| Crystal | Symmetry | System | Functional | Remark | Result |
|---|---|---|---|---|---|
| Bi2GaSe4(0001) surface | #166 | - | r2SCAN+rVV10 | - | surface energy σ 0.2 J/m² |
| FeB-type ZrGe(101) surface | - | slab: large | DFT (r2SCAN) | - | r²SCAN adsorption energy of F -3.004 eV |
| Hf4ZnGa11 | #99 | - | DFT (r2SCAN) | - | ρ_calc 9.64 g/cm³; decomposition energy ΔEd (compound minus competing phases) 12 meV/atom; atomization energy per atom 4.06 eV/atom; density of states at the Fermi energy 0.21 per eV per atom |
| Tl2ZnF4 | #139 | - | r2SCAN+rVV10 | - | ρ_calc 7.99 g/cm³; decomposition energy ΔEd (compound minus competing phases) 0 meV/atom; atomization energy per atom 3.66 eV/atom |
| InAlN2 | Pmc21 | - | r2SCAN, averaged at 300 K, over all directions | - | average effective mass of holes 1.08 m₀ |
| Sc6ReO12 | #148 | - | hybrid DFT (HSE06) | - | calculated band gap 1.8 eV |
| TbTiSi | #129 | - | DFT (r2SCAN) | - | shear modulus 59 GPa; modulus of elasticity in tension 146 GPa |
| Mg5CdS6 | #12 | Bi on the Mg site | a hydrogen-like model (on r2SCAN's band mass) | a hydrogen-like estimate | EC − ED (HSE06) 0.02 eV; deepest defect level from the nearest band edge (HSE06) 0.02 eV |
| pseudowollastonite-type SrSiO3 | - | neutral Si-site vacancy, Si-rich | DFT (r2SCAN) | - | E_form 11.8 eV |
| Bi3InTe6 | #8 | - | r2SCAN+rVV10 | - | ρ_calc 7.34 g/cm³; decomposition energy ΔEd (compound minus competing phases) 14 meV/atom; atomization energy per atom 2.82 eV/atom |
| Hf4CN(101) surface | #109 | - | DFT (r2SCAN) | - | H2 adsorption energy ΔE_ads in the molecular state from r2SCAN -0.32 eV |
| ScSbO4 | #65 | - | DFT (r2SCAN) | - | shear modulus 100 GPa; modulus of elasticity in tension 256 GPa |